First-principles data

formula	space group	functional	shear elastic modulus [GPa]	Young's modulus of elasticity [GPa]	Poisson ratio	crystal density [g/cc]	K [GPa]	universal anisotropy index A^U	expt.
BiZnF6	P-31c	r²SCAN	22.1	51.8	0.17	5.58	23.5	1.8	-
Ba$_{5}$GaAl$_{5}$	P$\bar{6}$m2	r²SCAN	17.1	42.8	0.25	4.17	28.5	0.13	-
CaNiIn6	P4/mmm	r²SCAN	24.8	64.8	0.31	6.74	56.3	0.08	-
inverse perovskite LiBaF$_{3}$	-	r²SCAN	49.2	123	0.24	5.29	80.1	0.02	shear modulus = 45.78 GPa (single crystal, 293 K, Hill average of single-crystal constants, ultrasonic pulse), Poisson's ratio = 0.244 (cubic, 293 K, Hill average of single-crystal elastic constants, ultrasonic pulse), density = 5.24 g/cm³ (single crystal), bulk modulus = 74.24 GPa (cubic, 293 K, adiabatic, from single-crystal elastic constants, ultrasonic pulse)
LaCoB$_{5}$O$_{10}$	P2$_{1}$/c	r²SCAN+U	77.5	200	0.29	4.29	157	0.63	-
Cu2CoSiS4	I-42m	r²SCAN	38.2	100	0.31	4.04	88.4	0.76	density = 3.96 g/cm³ (tetragonal, calculated from X-ray cell)
Ni$_{5}$O$_{8}$	C2/m	r²SCAN+U	78.0	203	0.30	5.69	158	1.3	-
Ba2Tb2Co4O11	P2	r²SCAN+U	74.8	193	0.29	7.32	152	0.32	-